Calculated properties

Q: What does GGA-PBEsol give for Se_Te in a sheet of WTe2 (substituted fraction x = 1/24)?
A: The VBM depth below vacuum is 4.79 eV.

Q: What does GGA-PBEsol give for Cu substituting for Mg in MgCd3S4 (space group R3m) (1 in 4) (remark: doubtful: the moment doesn't fit the electron count, so bands are partly filled on this k-mesh)?
A: The total spin moment ms of the cell is 0.900 μ_B and the largest local spin magnetic moment μ_spin is 0.306 μ_B.

Q: What does EAM (force field) give for Co3Fe (space group Pm-3m, #221)?
A: The longitudinal sound velocity vl (polycrystalline) is 5.148 km/s, the aggregate shear-wave velocity VS is 2.415 km/s and the elastic Debye temperature θD is 361.0 K.

Q: What does BLYP+D3(BJ) give for Li_Zn in ZnGaAlO4 (space group Imma, #74) (substituted fraction x = 1/4)?
A: The total spin moment ms of the cell is 0.983 μ_B and the largest local spin magnetic moment μ_spin is 0.124 μ_B.

Task: estimate the r²SCAN result for O_i× in C15 Laves phase BaPd2 (space group Fd-3m, #227) (24-atom supercell).
Answer: maximum host-atom displacement 0.353 Å

Q: What does r²SCAN give for the (11-20) surface of NaBeAs (space group P63/mmc, #194) (thickness t = 9.6 Å)?
A: The VBM depth below vacuum is 4.77 eV.

Task: estimate the MS2 result for the (100) surface of LaTe2 (space group Pma2, #28) (thickness t = 11.3 Å) (remark: doubtful: it includes the strain energy of another functional's geometry).
Answer: surface energy per unit area 0.72 J m-2

Q: What does GGA-PBE give for the (110) surface of Rb2KScH6 (space group Fm-3m, #225) (thickness t = 6.5 Å)?
A: The surface energy per unit area is 0.25 J m-2.